{"formula": "a-In–Ga–Zn–O with cation ratio In:Ga:Zn = 2:1:2", "case": "In atom (neighbours O at 2.07, 2.13, 2.20 and 2.21 Å; H at 1.83 Å; nearest metal Ga at 2.94 Å; 1.83 Å from the defect) at interstitial H (charge -1; as H on metal; nearest metals In at 1.8 Å, In at 2.0 Å, Zn at 2.4 Å, Zn at 2.7 Å and In at 3.2 Å)", "xc": "r2SCAN meta-GGA", "remark": "not checked against measurements; a learned potential made the glass; usually not the lowest form at this charge; without the cell's charged background, about 0.2 eV higher per unit of positive charge; with the core hole its sign may differ", "initial-state In 1s core-level shift (CLS) from the mean In binding energy in the defect-free film [eV]": 0.13, "In 1s BE shift (initial state only, same atom, defective minus pristine) [eV]": -0.19}
{"formula": "zincblende GaAs", "case": "Mg_Ga-O_As complex, ground-state configuration in each charge state", "xc": "DD-r2SCAN", "(-/2-) CTL above the VBM [eV]": 1.26, "∂(ε(-1/-2) − E_VBM)/∂P [meV/GPa]": -10, "pressure derivative of the (-1/-2) level depth below the conduction-band minimum [meV/GPa]": 123}
{"formula": "Sb substituted for one Ti atom 0.2 Å below the TiN(100) surface", "case": "optimized geometry has Sb off its nominal site", "xc": "rev-vdW-DF2", "remark": "this method missed its lab check on pure metals", "formation energy of substitutional Sb at the Ti site relative to SbH3(g) − 3/2 H2(g) and Ti(s) [eV]": 2.86, "energy of the impurity at this site relative to the same kind of site 4.2 Å deep (negative means more stable here) [eV]": -3.88}
{"formula": "oxygen-doped 2H-MoTe2 (P63/mmc) at a doping concentration of 1.6×10²¹ cm⁻³ (6.25% of Te sites)", "case": "layered crystal in bulk form, neutral dopant superlattice, r2SCAN+rVV10 cell parameters of the undoped host, SOC excluded", "xc": "HSE06 on r2SCAN+rVV10 geometries", "remark": "not checked against measurements", "computed average position of the impurity-derived gap band with respect to the valence band top [eV]": 0.92, "computed lower edge of the in-gap impurity band relative to the VBM [eV]": 0.50, "computed in-gap impurity band maximum above the valence band edge [eV]": 1.05, "occupancy of the in-gap impurity band [%]": 0.0, "O character of the in-gap impurity band [%]": 0.0, "contribution of the atoms neighboring O to the in-gap impurity band [%]": 78}
{"formula": "breakdown of COOH already adsorbed on Al/Ru-terminated RuAl(110) into CO* and OH*", "xc": "r2SCAN+rVV10//rev-vdW-DF2", "remark": "not checked against measurements; the slab's lower magnetic state isn't used", "ΔE_rxn (species adsorbed separately) [eV]": -1.31}
{"formula": "rocksalt MgO", "case": "Ag_Mg defect, charge +1, spin 1, about Oh symmetry", "xc": "HSE06 hybrid DFT", "sum of Ag atomic spin populations [electrons]": 0.78, "sum of Mg atomic spin populations [electrons]": 0.01, "sum of O atomic spin populations [electrons]": 1.21}
{"formula": "gaseous Co(tmeda)", "case": "name: (tetramethylethylenediamine)cobalt", "xc": "binary-encounter-Bethe (BEB) theory on G0W0 levels//ωB97X-D3(BJ)", "remark": "not checked against measurements; a ground state's spin is unsure", "total electron-impact ionization cross section at 8 eV [Å²]": 2.88, "total electron-impact ionization cross section at 10 eV [Å²]": 4.38, "total electron-impact ionization cross section at 12 eV [Å²]": 5.85, "total electron-impact ionization cross section at 15 eV [Å²]": 8.35, "total electron-impact ionization cross section at 20 eV [Å²]": 13.8, "total electron-impact ionization cross section at 30 eV [Å²]": 21.9}
{"formula": "bare cubic TaN(100), distorted", "case": "C atom (bonded to H, 2 C and Co; one of 4 alike) of intact adsorbed CoCp2, coverage 0.65 per nm²", "xc": "PBEsol ΔSCF on r2SCAN+rVV10 geometries", "remark": "not checked against measurements; the thin slab distorts; the surface is metastable, as it has a lower form; partly dissociated, with a bond stretched by over 18%; the slab is probably too thin, so it may be 0.4 eV off", "work-function-corrected C 1s binding energy shift vs. C with 4 bonded H neighbours in CH4 vapour (Φ of the adsorbate-free surface added) [eV]": -3.06}
{"formula": "H-terminated Si(100)-(2×1) (one H per dimer atom) after addition of 5.1 HF per nm²", "case": "recoil ejection of H from the surface, PKA: outermost H with 1 H–Si bond to the surface, direction: outward normal, cell: 1.18 nm², temperature: 0 K", "xc": "r2SCAN meta-GGA", "remark": "Bader's method divides the host's own bonds unreliably", "average net atomic charge (Bader) per Si atom bonded to it before the recoil is applied [e]": 2.02}
{"formula": "mono-F-terminated Ge(111), one F per top-layer Ge", "case": "etch step (*Ge)2GeF2 + Br(g) → (*Ge)GeBrF2 + *Ge• (Br• breaking the Ge-Ge back bond; once the site has reacted with 1 F2), 1.25 nm² slab cell", "xc": "r2SCAN+rVV10", "remark": "this method missed its lab check on barriers; an adsorbed atom starts beneath the surface; no saddle was found; semilocal DFT tends to lower or remove radicals' barriers", "E_a from the initial state of the path [eV]": 0.00}
{"formula": "amorphous In-Ga oxide (In:Ga = 1:5)", "case": "O atom (bonded to 3 Ga; 2.93 Å from the defect) at an O vacancy (charge 0; the missing O was bonded to 3 Ga; nearest metals Ga at 1.5 Å, Ga at 2.0 Å, Ga at 2.1 Å, In at 3.5 Å and Ga at 3.7 Å)", "xc": "HSE06 on r2SCAN geometries", "remark": "such values missed their lab check; a learned potential made the glass", "¹⁷O C_Q [MHz]": 4.73}
{"formula": "reaction of [Hg(C2H7NO)(H2O)3]²⁺ with C2H7NO in water to give [Hg(C2H7NO)2]²⁺ and 3 H2O", "case": "ligand, in any protonation state: ethanolamine", "xc": "PBE0-D3(BJ)/SMD//B3LYP-D4 with no outer waters", "remark": "the same calculation in ωB97M-V/SMD missed its lab check; the method's mean absolute error on like measurements is 10.0 log units", "lg K for complex formation at 25 °C": 16.8}
{"formula": "amorphous ZrO2", "case": "reaction Zr-O + HBr → Zr-Br + H-O of one molecule with one Zr-O bond, at one 2.38 Å bond picked as typical, with the attacked Zr bonded to 6 O, and the leaving O to 4 Zr at angles of 86°, 92° and 92° to the bond", "xc": "rev-vdW-DF2 on r2SCAN+rVV10 geometries", "remark": "the same calculation in r2SCAN+rVV10 missed its lab check on reaction energies; a learned potential made the glass; other bonds change too; the search is unsure in glasses with a metal; the molecule falls apart with no barrier", "reaction energy relative to the gas-phase molecule and the pristine glass (negative = exothermic) [eV]": 1.92}
{"formula": "In-O bond breaking by H2O in the water-solvated InCl2(H2O)-OIn(OH)2(H2O) cluster model of In2O3", "case": "hydrolysis in pure water, 3 additional explicit water molecules", "xc": "ωB97M-V/C-PCM//B3LYP-D4", "remark": "this method missed its lab check; the metal has fewer neighbors than in many solids, so may react far more easily than its film; the metal may hold too few waters; ωB97M-V's barriers on metals are below measured ones; forms with a further bridge, which can be much lower, were left out", "effective activation Gibbs energy at 25 °C (maximum rise above the lowest preceding minimum, reactants included) [kJ mol⁻¹]": 36.8, "log10 of the per-bond transition state theory rate in s⁻¹ at 25 °C in pure H2O": 6.3}
{"formula": "amorphous In-Ga-Zn oxide (In:Ga:Zn = 1:3:6)", "case": "In atom (neighbours O at 2.05, 2.05, 2.10 and 2.17 Å; nearest metal Ga at 3.22 Å; 2.55 Å from the defect) at an O vacancy (charge +2; the missing O was bonded to 3 In and 1 Zn; nearest metals Zn at 2.4 Å, In at 2.4 Å, In at 2.5 Å, In at 2.7 Å and In at 2.9 Å)", "xc": "LAK on r2SCAN geometries", "remark": "such values missed their lab check, which had only other elements; a learned potential made the glass; includes a lasting rearrangement of the glass", "C_Q(¹¹⁵In) [MHz]": -233, "η (EFG)": 0.80}
{"formula": "bare β-Si3N4(10-10)", "case": "etch step COF2(g) → COF (on 1 N) + F (on 1 Si) (COF2 breaking its C-F bond), 1.32 nm² cell", "xc": "transition-state theory on HSE06-D3(BJ)//r2SCAN+rVV10", "remark": "not checked against measurements; a higher saddle may lie on the way; a lower path may exist", "log10 of the reaction rate per free site in s⁻¹ from the gas phase at 1 Torr and 250 °C": 1.1, "log10 of the reaction rate per free site in s⁻¹ from the gas phase at 1 Torr and 600 °C": 1.3, "log10 of the forward rate constant (s⁻¹) at 25 °C, starting from the adsorbed reactant": -1.7, "log10 of the forward rate constant (s⁻¹) at 250 °C, starting from the adsorbed reactant": 4.4, "log10 of the forward rate constant (s⁻¹) at 600 °C, starting from the adsorbed reactant": 7.8}
{"formula": "tetragonal TiAl", "sg": "P4/mmm", "case": "mode I cleavage on (110), L1_0 structure, cleaved between layers 1.41 Å apart into Al- and Ti-terminated surfaces", "xc": "r2SCAN meta-GGA", "remark": "r2SCAN probably overstates the clean faces' magnetism", "rigid decohesion energy at an opening of 0.15 Å [J/m2]": 0.088, "rigid decohesion energy at an opening of 0.3 Å [J/m2]": 0.304, "rigid decohesion energy at an opening of 0.45 Å [J/m2]": 0.546, "rigid decohesion energy at an opening of 0.6 Å [J/m2]": 0.876, "rigid decohesion energy at an opening of 0.75 Å [J/m2]": 1.221, "rigid decohesion energy at an opening of 0.8 Å [J/m2]": 1.340}
{"formula": "the second transition state in the aqueous cleavage of the Si-N bond of Si(OSi(OH)3)(OH)2-NHSiH3 (a cluster model of nitride with silica on it) by H2PO4⁻", "case": "3 further explicit waters, etchant at 1 mol/L, associative path; at this point: Si-N breaks", "xc": "ωB97M-V/SMD//B3LYP-D4", "Wiberg bond index of the Si–N bond to the leaving group": 0.17, "IAO charge on the central Si atom [e]": 1.90, "IAO-derived partial atomic charge on the N being displaced [e]": -0.98}
{"formula": "the reaction HfHCp(NH)Cl* → HfH(NH)Cl* + (Cp)* on Hf/N-terminated HfN(100)", "xc": "RPBE//rev-vdW-DF2", "remark": "a much lower path may exist", "barrier height from the adsorbed reactant to the transition state [eV]": 1.69}
{"formula": "bare Pd(111)", "case": "ordered monolayer of the amine C18H39N (R-NH2 → RNH2*, R = octadecyl)", "xc": "BEEF-vdW on rev-vdW-DF2 geometries", "remark": "not checked against measurements; r2SCAN+rVV10's magnetism here may be an artefact; a small difference, which magnifies errors", "ΔE_rxn per additional molecule for a coverage change from 3.81 to 4.36 nm⁻² (exothermic if negative) [eV]": -0.9, "ΔE_rxn per additional molecule for a coverage change from 4.36 to 5.09 nm⁻² (exothermic if negative) [eV]": 1.0}
{"formula": "orthorhombic NiSi", "sg": "Pnma", "case": "random substitution of silicon by sulfur, 12.0 defects per 100 lattice sites, i.e. 24% of the Si sublattice", "xc": "r2SCAN on PBEsol geometries", "approximate Ni share of the projected DOS at the Fermi level [%]": 79, "approximate Si share of the projected DOS at the Fermi level [%]": 13, "approximate S share of the projected DOS at the Fermi level [%]": 9}
{"formula": "cubic ordered Mg0.25Zn0.75Se", "sg": "P-43m", "case": "Gd_Mg defect, alloy with an ordered atomic arrangement", "xc": "r2SCAN with HSE06 band edges", "remark": "this method missed its lab check", "highest stable charge state [e]": 1, "lowest stable defect charge state [e]": 0.00}
{"formula": "ferroelectric LiTaO3", "sg": "R3c", "case": "Si_O defect, Δμ_i = 0 for all elements, relative to the elemental phases", "xc": "HSE06 hybrid DFT", "remark": "an unsure finite-size correction; not checked against measurements", "formation energy for E_F in the middle of the band gap [eV]": -0.50}
{"formula": "a-InZnO (In:Zn = 5:1)", "case": "In atom (bonded to 5 O; 2.64 Å from the defect) at interstitial H (charge -1; as a hydroxyl; nearest metals In at 2.6 Å, In at 2.7 Å, In at 2.7 Å, In at 3.0 Å and In at 3.1 Å)", "xc": "HSE06 on r2SCAN geometries", "remark": "such values missed their lab check, which had only other elements; a learned potential made the glass; it may ionize in a larger cell; metals trap two of the electrons, and in HSE06 such forms are almost never as stable as charge +1; includes a lasting rearrangement of the glass", "C_Q(¹¹⁵In) [MHz]": -243}
{"formula": "gaseous YCl2(OtBu)⁺", "case": "doublet, cation of: (tert-butoxo)dichloroyttrium", "xc": "ωB97X-D3(BJ)", "q_Hirshfeld(Y) [e]": 1.01, "Hirshfeld partial charge on each chlorine atom [e]": -0.22, "net Hirshfeld charge on the OtBu ligand [e]": 0.43, "unpaired spin population on yttrium from Hirshfeld analysis": 0.02, "spin population (Hirshfeld) of each chlorine atom": 0.01, "Hirshfeld α − β electron population of the tBuO ligand": 0.97}
{"formula": "a shorted capacitor of polar (Pca21) Hf0.5Zr0.5O2 (001) between Mo(110) electrodes", "case": "8 cation planes thick, ordered alloy, bcc Mo strained to fit the film, abrupt single-domain model, polarization counted from cubic fluorite, with Sc in place of all the outermost cations and 1/2 O removed for each outermost cation at its top interface, polarized away from the top interface", "xc": "LDA on r2SCAN+rVV10 geometries", "remark": "the same calculation in HSE06 missed its lab check", "electron barrier height for polarization directed away from the interface [eV]": 2.17, "electron Schottky barrier height with polarization pointing toward the interface [eV]": 1.21, "φ_Bp at the interface where P points from the electrode into the film [eV]": 1.79, "Schottky barrier for holes Φ_Bp (P toward the contact) [eV]": 2.75}
{"formula": "gas-phase oxidative-addition TS for MoI4 + Si2H6 → Mo(SiH3)2I4", "case": "step 1 of 2 along the singlet reaction coordinate", "xc": "ωB97X-V", "remark": "spin-contaminated", "magnitude of ν_imag [1/cm]": 66, "molybdenum–hydrogen interatomic distance for the additional bond joining the reactants [Å]": 1.99, "MBO of the extra Mo–H bond between the two reactants": 0.26, "net charge of the first reactant fragment from Hirshfeld population analysis [e]": -0.02, "first-reactant net spin population, absolute value": 0.04}
{"formula": "amorphous Al2O3 with an areal fluorine density of 7.2 atoms/nm²", "case": "etch step HBr(g) → Br (on 1 Al) + H (on 1 O), with the surface's O-Al and O-Al parted (HBr splitting its H-Br bond, starting over Al and O), A_cell = 1.11 nm²", "xc": "RPBE//r2SCAN+rVV10", "remark": "not checked against measurements; one patch of a glass that a learned potential made; the surface is metastable, as it has a lower form", "reactant adsorption energy (negative if bound) [eV]": -0.23}
{"formula": "bare tetragonal SrTiO3(001), TiO2-ended", "case": "ordered monolayer of the thiol C10H5F17S (R-SH → RS* + H*, R = 1H,1H,2H,2H-perfluorodecyl, H* on a surface anion), 3.3 molecules per square nanometre, with 1 in the computational cell", "xc": "rev-vdW-DF2", "remark": "this kind of calculation missed its lab check", "d_SAM (top uncoated-surface atom to top adsorbate atom, excl. H) [Å]": 13.2}
{"formula": "protonolysis reaction RhClF5(g) + HCl(g) → RhCl2F4(g) + HF(g)", "xc": "CCSD(T)//ωB97X-D3(BJ)", "remark": "the same calculation in ωB97M-V missed its lab check on activation energies; its basis overbinds saddles with such heavy atoms, so the barrier is probably too low", "quartet-path enthalpy barrier at 298 K measured from the separated reactants [kJ mol⁻¹]": -26.4}
{"formula": "tetragonal MoSi2", "sg": "I4/mmm", "case": "(001) cleavage through a layer of interstitial O, C11b, O areal density 2.44 atoms/nm², i.e. 1 per 4 primitive cells of the cleavage plane, no net charge, cleavage between layers separated by 1.33 Å, symmetric Si termination", "xc": "PBEsol on rescaled r2SCAN geometries", "remark": "not checked against measurements", "relaxed ΔW_sep per O atom (bulk-to-surface E_seg, negative if embrittling) [eV]": -3.91, "relative change in relaxed work of separation with respect to the pure crystal [%]": -29.1, "relaxed cleavage energy (sum over both faces) [J/m2]": 3.74}
{"formula": "monoclinic YAl3N4", "sg": "Cm", "case": "Nb_Y defect, ordered compound, μ_i set to the pure elements", "xc": "r2SCAN with HSE06 band edges", "remark": "not checked against measurements", "formation energy for E_F in the middle of the band gap [eV]": -0.24, "equilibrium charge state for a mid-gap Fermi level [e]": 2}